Compound; Symmetry; Method; Result
RaSeF; C2/m; r²SCAN+rVV10; "electron density-of-states effective mass 2.1 m_e; effective density of states in the conduction band at 300 K 7.8e+19 cm^-3; energy offset of the second conduction band from the first 1.91 eV; hole mass 2.2 m_e; m_dh* 5.7 m_e; N_v at 300 K 3.4e+20 cm^-3"
K4La3US8; R-3m, No. 166; HSE06; theoretical VBM–CBM gap 1.13 eV
Ti3AuZn2; P4/mmm, No. 123; r²SCAN; "Ti 3d electron count per atom (filled states) 3.1; band center ε_3d − E_F of occupied Ti states -1.45 eV; Au 5d electron count per atom (filled states) 9.6; band center ε_5d − E_F of occupied Au states -5.33 eV; Zn 3d electron count per atom (filled states) 9.9; band center ε_3d − E_F of occupied Zn states -7.15 eV"
Na2CeUSe4; P2/m; r²SCAN+rVV10 shifted to the HSE06 gap; "RI at 589 nm (vibration direction 3° from a) 2.04; index of refraction at 589 nm along a principal axis tilted 3° from b 2.23; refractive index along c* at a wavelength of 589 nm 2.35"
KNaLiI3; P2_1/m, No. 11; r²SCAN+rVV10; formation enthalpy -1.49 eV atom⁻¹
Ba2HgCdPb2; P3m1, No. 156; r²SCAN; mean atomic volume 34.1 Å^3/atom
Y6Rh2Al; Immm, No. 71; r²SCAN; "CIE 1976 lightness 79; colour parameter a* -4; b* value 3; C*_ab 5"
AgMnAuO4; Imma, No. 74; r²SCAN+U; θ_CW -52 K